DFT results

Ni8GaSb2 [C2/m]
functional: r²SCAN
occupation n_3d per Ni atom: 8.9
E_F-referenced center of mass of the occupied Ni 3d partial DOS: -1.80 eV
occupation n_4s per Ga atom: 1.3
E_F-referenced center of mass of the occupied Ga 4s partial DOS: -7.69 eV
occupation n_4p per Ga atom: 2.6
E_F-referenced center of mass of the occupied Ga 4p partial DOS: -4.01 eV